Relaxed structures from a DFT study of interstitial O at the threading edge (a-type) dislocation in GaN (P63mc)

They can include metastable forms and reference structures, such as a clean host or a free molecule. Learned potentials proposed many of the starting structures, and made any amorphous part.

The defect in the dipole's cell (Ga340N340O, charge +1, net moment 1 μB), relaxed in r2SCAN:
681
Lattice="27.1075 0 -0.0001 1.6682 27.6389 -0.0003 0 0 10.3674" pbc="T T T"
Ga 22.795 0.192 0.005
Ga 26.212 0.357 0.009
Ga 2.512 0.538 0.006
Ga 5.909 0.696 0.002
Ga 24.451 2.94 0
Ga 0.719 3.088 0.002
Ga 4.136 3.286 0
Ga 7.596 3.467 -0.001
Ga 27.41 8.512 -0.001
Ga 25.777 11.231 0
Ga 24.234 13.936 -0.001
Ga 27.225 14.17 0.002
Ga 3.086 14.446 0.001
Ga 25.677 16.86 0.012
Ga 1.535 17.161 0.011
Ga 4.569 17.337 0.006
Ga 7.648 17.409 0
Ga 24.051 19.39 0.041
Ga 26.993 19.864 0.039
Ga 2.947 20.047 0.014
Ga 6.067 20.15 0.005
Ga 9.208 20.171 0
Ga 28.211 22.695 0.018
Ga 4.359 22.838 0.009
Ga 7.609 22.907 0.002
Ga 22.77 25.044 0.011
Ga 26.289 25.277 0.021
Ga 2.571 25.443 0.012
Ga 5.928 25.585 0.005
Ga 9.245 25.634 0.001
Ga 25.056 22.589 0.088
O 20.375 22.57 1.802
N 18.037 8.445 1.942
N 21.163 8.376 1.944
N 24.299 8.4 1.946
N 27.411 8.522 1.946
N 14.949 8.598 1.94
N 3.339 8.745 1.939
N 11.937 8.815 1.929
N 6.166 9.153 1.89
N 9.122 9.201 1.882
N 19.649 11.191 1.933
N 22.712 11.154 1.936
N 25.766 11.249 1.94
N 16.622 11.351 1.934
N 1.658 11.47 1.94
N 13.631 11.562 1.932
N 4.591 11.782 1.924
N 10.697 11.837 1.917
N 7.639 11.93 1.915
N 21.191 13.922 1.923
N 24.221 13.958 1.93
N 18.194 14.095 1.925
N 27.201 14.197 1.942
N 15.217 14.323 1.931
N 3.061 14.47 1.939
N 12.237 14.539 1.929
N 6.102 14.634 1.933
N 9.187 14.655 1.929
N 22.701 16.622 1.894
N 19.75 16.799 1.894
N 25.65 16.904 1.946
N 16.797 17.084 1.931
N 13.792 17.272 1.933
N 4.556 17.352 1.945
N 7.645 17.42 1.94
N 10.738 17.391 1.937
N 24.069 19.55 1.907
N 18.458 19.822 1.913
N 15.421 19.999 1.932
N 12.335 20.119 1.94
N 9.207 20.174 1.945
N 17.321 22.63 1.946
N 14.079 22.795 1.947
N 22.784 0.142 1.974
N 19.438 0.153 1.965
N 16.046 0.315 1.96
N 26.197 0.305 1.971
N 2.506 0.499 1.969
N 12.654 0.508 1.961
N 5.906 0.672 1.971
N 9.268 0.679 1.968
N 17.814 2.925 1.959
N 21.127 2.869 1.96
N 24.444 2.907 1.964
N 0.714 3.05 1.965
N 14.455 3.077 1.958
N 4.133 3.249 1.969
N 11.051 3.279 1.964
N 7.595 3.456 1.98
N 19.517 5.625 1.953
N 22.769 5.61 1.955
N 16.254 5.718 1.953
N 26.043 5.678 1.958
N 2.263 5.836 1.963
N 12.942 5.889 1.957
N 5.68 6.109 1.973
N 9.53 6.165 1.968
N 1.513 17.182 1.951
N 21.296 19.526 1.981
N 26.989 19.881 1.97
N 2.945 20.057 1.956
N 6.066 20.153 1.95
N 24.844 22.422 1.98
N 28.186 22.671 1.969
N 4.355 22.823 1.963
N 7.607 22.896 1.957
N 10.845 22.886 1.952
N 22.743 24.973 1.985
N 19.289 25.205 1.964
N 26.247 25.191 1.981
N 2.561 25.404 1.972
N 15.902 25.391 1.955
N 5.924 25.56 1.966
N 9.244 25.615 1.963
N 12.557 25.554 1.959
Ga 19.461 2.016 2.589
Ga 22.789 2.009 2.593
Ga 26.163 2.148 2.597
Ga 16.099 2.159 2.587
Ga 2.463 2.337 2.598
Ga 12.71 2.352 2.59
Ga 5.894 2.529 2.599
Ga 9.294 2.54 2.596
Ga 21.139 4.717 2.589
Ga 17.863 4.772 2.586
Ga 24.419 4.753 2.591
Ga 0.635 4.886 2.593
Ga 14.554 4.917 2.586
Ga 4.026 5.083 2.599
Ga 11.171 5.12 2.591
Ga 7.583 5.319 2.633
Ga 19.578 7.466 2.588
Ga 22.739 7.451 2.59
Ga 25.896 7.516 2.593
Ga 16.439 7.558 2.587
Ga 1.911 7.658 2.595
Ga 13.347 7.712 2.587
Ga 4.938 7.874 2.595
Ga 10.348 7.922 2.588
Ga 21.171 10.207 2.588
Ga 24.267 10.231 2.592
Ga 18.088 10.28 2.586
Ga 15.055 10.44 2.585
Ga 27.335 10.357 2.594
Ga 3.233 10.583 2.59
Ga 12.065 10.653 2.582
Ga 6.151 10.947 2.587
Ga 9.149 10.984 2.583
Ga 19.647 13.01 2.583
Ga 22.716 12.969 2.588
Ga 25.776 13.07 2.594
Ga 16.637 13.187 2.581
Ga 1.661 13.306 2.593
Ga 13.656 13.403 2.581
Ga 4.625 13.593 2.592
Ga 10.683 13.644 2.585
Ga 7.65 13.726 2.588
Ga 21.177 15.715 2.581
Ga 24.254 15.752 2.595
Ga 18.19 15.915 2.574
Ga 27.223 16.024 2.604
Ga 15.229 16.163 2.58
Ga 3.085 16.294 2.599
Ga 6.118 16.449 2.593
Ga 12.231 16.362 2.585
Ga 9.185 16.47 2.589
Ga 22.77 18.347 2.599
Ga 19.732 18.57 2.578
Ga 25.636 18.716 2.635
Ga 16.862 18.925 2.576
Ga 1.477 19.011 2.614
Ga 13.839 19.103 2.583
Ga 4.534 19.178 2.6
Ga 7.642 19.245 2.592
Ga 10.755 19.218 2.587
Ga 18.858 21.617 2.555
Ga 26.65 21.675 2.644
Ga 15.642 21.823 2.574
Ga 2.771 21.877 2.606
Ga 12.433 21.949 2.583
Ga 6.003 21.981 2.595
Ga 9.222 22.004 2.589
Ga 20.933 24.259 2.558
Ga 24.576 24.264 2.635
Ga 17.53 24.461 2.573
Ga 28.027 24.494 2.613
Ga 14.184 24.629 2.583
Ga 4.283 24.654 2.599
Ga 7.596 24.732 2.593
Ga 10.883 24.723 2.588
Ga 22.772 26.889 2.595
Ga 19.367 27.047 2.583
Ga 26.199 27.042 2.604
Ga 2.511 27.238 2.601
Ga 15.971 27.23 2.585
Ga 5.907 27.402 2.596
Ga 12.593 27.4 2.589
Ga 9.255 27.462 2.593
Ga 7.658 8.444 2.715
Ga 23.508 21.208 2.77
N 21.605 20.531 2.865
N 21.139 4.729 4.547
N 17.867 4.784 4.545
N 24.418 4.772 4.549
N 14.563 4.931 4.545
N 19.581 7.466 4.535
N 22.737 7.453 4.537
N 25.89 7.517 4.537
N 16.449 7.552 4.532
N 1.895 7.652 4.533
N 13.371 7.697 4.526
N 4.908 7.85 4.524
N 10.388 7.892 4.515
N 7.665 8.149 4.509
N 21.17 10.202 4.53
N 24.27 10.226 4.533
N 18.085 10.269 4.527
N 27.342 10.344 4.533
N 15.052 10.421 4.526
N 3.243 10.565 4.529
N 12.06 10.632 4.521
N 6.169 10.902 4.505
N 9.137 10.943 4.499
N 19.641 13.002 4.519
N 22.72 12.965 4.524
N 25.789 13.059 4.53
N 16.628 13.169 4.522
N 1.677 13.288 4.534
N 13.643 13.382 4.524
N 4.642 13.57 4.524
N 10.671 13.622 4.517
N 7.652 13.706 4.516
N 21.181 15.715 4.505
N 24.262 15.753 4.521
N 18.191 15.908 4.513
N 27.23 16.012 4.541
N 15.222 16.143 4.523
N 3.096 16.277 4.537
N 12.223 16.346 4.525
N 6.124 16.436 4.531
N 9.182 16.457 4.527
N 22.764 18.389 4.487
N 19.782 18.593 4.48
N 16.88 18.907 4.52
N 13.846 19.091 4.53
N 4.533 19.17 4.545
N 7.642 19.24 4.539
N 10.757 19.21 4.534
N 18.934 21.618 4.527
N 15.673 21.818 4.54
N 9.227 22.009 4.546
N 12.446 21.951 4.542
N 20.987 24.205 4.525
N 17.546 24.471 4.545
N 14.193 24.642 4.548
N 19.461 2.029 4.554
N 22.792 2.032 4.557
N 16.104 2.176 4.551
N 26.166 2.182 4.557
N 2.465 2.371 4.561
N 12.713 2.377 4.554
N 5.897 2.552 4.568
N 9.295 2.559 4.566
N 0.631 4.911 4.551
N 4.023 5.111 4.56
N 11.178 5.142 4.555
N 7.592 5.329 4.591
N 25.612 18.717 4.561
N 1.469 18.999 4.553
N 23.52 21.308 4.646
N 26.638 21.699 4.581
N 2.768 21.887 4.562
N 6.003 21.988 4.552
N 24.592 24.303 4.583
N 28.022 24.524 4.573
N 4.282 24.676 4.562
N 7.598 24.749 4.555
N 10.888 24.737 4.551
N 22.778 26.902 4.566
N 19.381 27.052 4.553
N 26.205 27.081 4.565
N 2.513 27.274 4.563
N 15.977 27.252 4.551
N 5.91 27.43 4.562
N 12.595 27.42 4.555
N 9.257 27.483 4.559
Ga 21.357 19.519 4.993
Ga 19.443 0.184 5.185
Ga 22.801 0.186 5.187
Ga 16.044 0.344 5.182
Ga 26.209 0.351 5.191
Ga 2.512 0.537 5.19
Ga 12.65 0.54 5.181
Ga 5.909 0.696 5.186
Ga 9.267 0.701 5.183
Ga 17.814 2.949 5.178
Ga 21.128 2.893 5.181
Ga 24.451 2.939 5.183
Ga 0.718 3.087 5.184
Ga 14.455 3.105 5.177
Ga 4.136 3.286 5.184
Ga 11.05 3.313 5.178
Ga 7.596 3.468 5.183
Ga 19.518 5.635 5.176
Ga 22.769 5.623 5.179
Ga 16.257 5.728 5.172
Ga 26.042 5.694 5.179
Ga 2.259 5.852 5.175
Ga 12.948 5.899 5.167
Ga 5.683 6.135 5.171
Ga 9.524 6.197 5.164
Ga 18.037 8.437 5.176
Ga 21.162 8.372 5.179
Ga 24.299 8.396 5.181
Ga 27.41 8.512 5.183
Ga 14.954 8.582 5.176
Ga 3.335 8.726 5.182
Ga 11.947 8.791 5.174
Ga 6.203 9.097 5.161
Ga 9.098 9.145 5.154
Ga 22.715 11.143 5.181
Ga 19.643 11.177 5.177
Ga 25.776 11.233 5.184
Ga 16.612 11.331 5.175
Ga 1.673 11.449 5.183
Ga 13.622 11.537 5.173
Ga 4.616 11.753 5.177
Ga 10.68 11.808 5.171
Ga 7.643 11.905 5.172
Ga 21.188 13.907 5.175
Ga 24.234 13.945 5.185
Ga 18.182 14.075 5.173
Ga 27.221 14.176 5.188
Ga 15.2 14.295 5.172
Ga 3.084 14.446 5.185
Ga 12.22 14.515 5.175
Ga 6.114 14.616 5.181
Ga 9.182 14.637 5.177
Ga 22.711 16.625 5.175
Ga 19.748 16.789 5.179
Ga 25.663 16.893 5.201
Ga 16.784 17.052 5.168
Ga 1.53 17.162 5.196
Ga 13.781 17.249 5.177
Ga 4.567 17.337 5.19
Ga 7.647 17.409 5.183
Ga 10.731 17.377 5.18
Ga 18.465 19.779 5.18
Ga 26.989 19.878 5.212
Ga 15.427 19.98 5.179
Ga 2.945 20.051 5.2
Ga 12.336 20.111 5.18
Ga 6.067 20.151 5.19
Ga 9.207 20.171 5.184
Ga 20.535 22.494 5.24
Ga 17.333 22.645 5.176
Ga 28.194 22.691 5.213
Ga 4.36 22.838 5.194
Ga 14.087 22.803 5.178
Ga 7.61 22.908 5.186
Ga 10.849 22.895 5.182
Ga 22.819 25.034 5.197
Ga 19.282 25.225 5.178
Ga 26.267 25.245 5.211
Ga 2.569 25.441 5.197
Ga 15.898 25.419 5.179
Ga 5.928 25.585 5.189
Ga 9.246 25.635 5.185
Ga 12.556 25.575 5.181
Ga 24.062 19.601 5.295
Ga 24.873 22.461 5.307
N 21.332 19.541 6.951
N 16.057 0.301 7.145
N 12.658 0.504 7.145
N 17.815 2.924 7.143
N 21.126 2.872 7.144
N 24.447 2.914 7.147
N 0.718 3.057 7.148
N 14.459 3.072 7.142
N 11.053 3.278 7.148
N 19.516 5.626 7.137
N 22.769 5.612 7.139
N 16.254 5.718 7.137
N 26.044 5.681 7.142
N 2.265 5.839 7.146
N 12.943 5.888 7.141
N 18.036 8.446 7.125
N 21.162 8.377 7.127
N 24.298 8.402 7.13
N 27.411 8.525 7.13
N 14.95 8.599 7.124
N 3.339 8.748 7.122
N 11.937 8.814 7.113
N 6.166 9.154 7.074
N 9.123 9.2 7.066
N 19.648 11.192 7.117
N 22.712 11.157 7.12
N 25.766 11.252 7.124
N 16.622 11.355 7.118
N 1.657 11.475 7.124
N 13.631 11.562 7.115
N 4.591 11.784 7.108
N 10.697 11.837 7.101
N 7.639 11.931 7.099
N 21.188 13.922 7.104
N 24.222 13.965 7.116
N 18.197 14.106 7.112
N 27.196 14.21 7.128
N 15.216 14.323 7.115
N 3.06 14.473 7.123
N 12.237 14.539 7.113
N 6.102 14.634 7.116
N 9.187 14.655 7.113
N 22.7 16.614 7.087
N 19.756 16.834 7.107
N 25.636 16.94 7.136
N 16.793 17.081 7.109
N 1.512 17.189 7.136
N 13.792 17.272 7.117
N 4.556 17.352 7.129
N 7.645 17.42 7.124
N 10.738 17.391 7.12
N 18.449 19.819 7.108
N 26.976 19.897 7.149
N 15.428 19.996 7.119
N 2.939 20.055 7.142
N 12.338 20.118 7.124
N 6.064 20.152 7.135
N 9.207 20.173 7.129
N 20.763 22.367 7.135
N 17.374 22.622 7.128
N 4.359 22.822 7.149
N 14.097 22.79 7.133
N 7.61 22.896 7.141
N 10.851 22.885 7.137
N 19.327 25.16 7.14
N 15.914 25.382 7.14
N 9.247 25.615 7.147
N 12.562 25.551 7.143
N 19.444 0.152 7.152
N 22.793 0.161 7.155
N 26.208 0.323 7.154
N 2.509 0.502 7.153
N 5.908 0.672 7.155
N 9.27 0.678 7.152
N 4.135 3.251 7.152
N 7.596 3.456 7.164
N 5.681 6.111 7.157
N 9.531 6.165 7.152
N 23.977 19.67 7.213
N 24.92 22.49 7.204
N 28.198 22.672 7.167
N 22.785 25.008 7.168
N 26.274 25.237 7.172
N 2.568 25.41 7.157
N 5.926 25.561 7.151
Ga 22.702 18.385 7.702
Ga 19.834 18.663 7.727
Ga 22.267 21.074 7.748
Ga 19.461 2.015 7.773
Ga 22.791 2.018 7.776
Ga 16.104 2.151 7.771
Ga 26.168 2.158 7.779
Ga 2.465 2.34 7.782
Ga 12.712 2.349 7.774
Ga 5.895 2.529 7.783
Ga 9.296 2.539 7.78
Ga 21.138 4.719 7.773
Ga 17.863 4.772 7.77
Ga 24.42 4.758 7.775
Ga 0.637 4.89 7.777
Ga 14.555 4.914 7.769
Ga 4.027 5.084 7.782
Ga 11.172 5.118 7.775
Ga 7.585 5.319 7.817
Ga 19.578 7.468 7.772
Ga 22.738 7.453 7.774
Ga 25.897 7.518 7.776
Ga 16.439 7.558 7.771
Ga 1.911 7.661 7.778
Ga 13.348 7.711 7.771
Ga 4.938 7.875 7.778
Ga 10.348 7.921 7.771
Ga 21.171 10.209 7.771
Ga 24.267 10.234 7.775
Ga 18.088 10.281 7.77
Ga 15.056 10.442 7.768
Ga 27.334 10.36 7.777
Ga 3.231 10.586 7.773
Ga 12.065 10.652 7.765
Ga 6.15 10.947 7.771
Ga 9.149 10.984 7.766
Ga 19.646 13.013 7.766
Ga 22.716 12.975 7.77
Ga 25.775 13.075 7.776
Ga 16.64 13.192 7.764
Ga 1.657 13.314 7.775
Ga 13.656 13.403 7.764
Ga 4.624 13.595 7.775
Ga 10.683 13.644 7.769
Ga 7.649 13.727 7.771
Ga 21.175 15.718 7.759
Ga 24.254 15.768 7.772
Ga 18.197 15.935 7.759
Ga 27.208 16.048 7.777
Ga 15.23 16.163 7.763
Ga 3.081 16.298 7.78
Ga 6.117 16.45 7.776
Ga 12.231 16.363 7.768
Ga 9.185 16.47 7.772
Ga 25.559 18.791 7.783
Ga 16.873 18.916 7.763
Ga 1.451 19.023 7.787
Ga 13.843 19.103 7.767
Ga 4.528 19.178 7.781
Ga 7.641 19.245 7.775
Ga 10.757 19.218 7.771
Ga 18.924 21.599 7.759
Ga 26.57 21.712 7.764
Ga 15.668 21.817 7.762
Ga 2.764 21.88 7.78
Ga 12.442 21.948 7.767
Ga 6.004 21.981 7.777
Ga 9.226 22.004 7.773
Ga 21.017 24.233 7.767
Ga 24.609 24.239 7.783
Ga 17.549 24.452 7.766
Ga 28.023 24.497 7.779
Ga 14.191 24.625 7.768
Ga 4.283 24.654 7.78
Ga 7.597 24.732 7.776
Ga 10.886 24.722 7.772
Ga 22.79 26.896 7.774
Ga 19.384 27.022 7.768
Ga 26.209 27.063 7.779
Ga 2.513 27.243 7.782
Ga 15.976 27.224 7.77
Ga 5.908 27.403 7.78
Ga 12.596 27.398 7.773
Ga 9.256 27.462 7.776
Ga 7.658 8.444 7.899
N 19.461 2.031 9.738
N 22.792 2.035 9.742
N 16.103 2.177 9.733
N 26.166 2.185 9.741
N 2.464 2.371 9.745
N 12.713 2.377 9.738
N 9.295 2.559 9.749
N 21.139 4.73 9.731
N 17.867 4.784 9.729
N 24.418 4.773 9.733
N 0.631 4.912 9.735
N 14.563 4.931 9.729
N 4.023 5.111 9.744
N 11.178 5.142 9.739
N 19.581 7.466 9.719
N 22.737 7.454 9.721
N 25.89 7.518 9.721
N 16.449 7.552 9.715
N 1.895 7.652 9.717
N 13.371 7.698 9.71
N 4.908 7.85 9.707
N 10.388 7.892 9.699
N 7.665 8.149 9.692
N 21.17 10.202 9.713
N 24.27 10.225 9.716
N 18.084 10.269 9.711
N 27.343 10.344 9.717
N 15.052 10.422 9.71
N 3.244 10.565 9.713
N 12.06 10.632 9.705
N 6.169 10.902 9.689
N 9.137 10.943 9.683
N 19.638 12.999 9.703
N 22.719 12.964 9.707
N 25.792 13.056 9.713
N 16.629 13.173 9.705
N 1.681 13.287 9.716
N 13.644 13.382 9.707
N 4.643 13.57 9.707
N 10.671 13.622 9.701
N 7.653 13.706 9.7
N 21.174 15.704 9.685
N 24.265 15.747 9.704
N 18.193 15.918 9.696
N 27.239 16.009 9.719
N 15.224 16.143 9.707
N 3.098 16.278 9.72
N 12.224 16.346 9.709
N 6.125 16.436 9.714
N 9.183 16.457 9.71
N 22.692 18.364 9.654
N 19.844 18.645 9.683
N 25.636 18.709 9.719
N 16.888 18.901 9.707
N 1.464 19.003 9.735
N 13.849 19.091 9.714
N 4.532 19.17 9.728
N 7.642 19.24 9.722
N 10.758 19.211 9.718
N 22.148 21.215 9.709
N 18.928 21.619 9.716
N 15.678 21.822 9.723
N 2.76 21.882 9.745
N 6 21.988 9.736
N 9.226 22.009 9.729
N 12.447 21.951 9.725
N 20.985 24.26 9.74
N 17.553 24.475 9.732
N 14.195 24.643 9.732
N 4.28 24.675 9.745
N 7.597 24.748 9.739
N 10.888 24.737 9.734
N 19.378 27.051 9.734
N 26.201 27.092 9.749
N 2.511 27.274 9.747
N 15.976 27.252 9.734
N 5.909 27.429 9.745
N 12.595 27.42 9.739
N 9.257 27.482 9.742
N 5.897 2.552 9.752
N 7.592 5.329 9.775
N 26.601 21.682 9.764
N 24.571 24.295 9.775
N 28.018 24.521 9.754
N 22.786 26.909 9.752
Ga 9.523 6.198 10.348
Ga 6.204 9.096 10.345
Ga 9.098 9.145 10.338
Ga 22.702 16.597 10.344
Ga 19.754 16.81 10.329
Ga 21.381 19.564 10.33
Ga 18.471 19.798 10.338
Ga 20.705 22.405 10.275
Ga 19.438 0.185 10.362
Ga 16.047 0.343 10.361
Ga 12.651 0.54 10.364
Ga 9.268 0.701 10.366
Ga 17.812 2.95 10.361
Ga 21.128 2.894 10.364
Ga 14.455 3.105 10.36
Ga 11.05 3.313 10.361
Ga 19.518 5.636 10.36
Ga 22.769 5.623 10.362
Ga 16.257 5.728 10.356
Ga 26.042 5.694 10.362
Ga 2.259 5.852 10.359
Ga 12.948 5.899 10.35
Ga 5.683 6.135 10.354
Ga 18.037 8.437 10.36
Ga 21.162 8.372 10.362
Ga 24.299 8.396 10.365
Ga 14.954 8.582 10.359
Ga 3.336 8.725 10.366
Ga 11.948 8.791 10.358
Ga 22.714 11.141 10.364
Ga 19.642 11.176 10.361
Ga 16.613 11.333 10.358
Ga 1.674 11.447 10.366
Ga 13.622 11.537 10.357
Ga 4.617 11.753 10.36
Ga 10.681 11.808 10.354
Ga 7.643 11.905 10.355
Ga 21.183 13.901 10.36
Ga 18.184 14.081 10.353
Ga 15.2 14.295 10.356
Ga 12.221 14.515 10.359
Ga 6.114 14.616 10.364
Ga 9.183 14.637 10.361
Ga 16.784 17.053 10.355
Ga 13.782 17.25 10.359
Ga 10.732 17.377 10.363
Ga 15.433 19.983 10.356
Ga 12.338 20.111 10.363
Ga 17.36 22.64 10.352
Ga 14.092 22.802 10.358
Ga 10.849 22.895 10.364
Ga 19.302 25.213 10.361
Ga 15.903 25.417 10.36
Ga 12.557 25.574 10.364
